Computed values

DFT-HSE06 gives a Mg–C defect pair (Mg_Hf–C_O) in HfO2 (Pca21, No. 29) (global-minimum configuration found for each charge state) (remark: the supercell may bias an open shell's anisotropy; not checked against measurements) a biaxial strain coefficient of the formation energy ((001) plane, tensile strain positive) in charge state +1, Fermi energy at the valence-band maximum of -37 meV/% and a rate of change of formation energy with axial tensile strain, stress applied along [100] only, charge +1, electron chemical potential at the valence band maximum of 29 meV/%.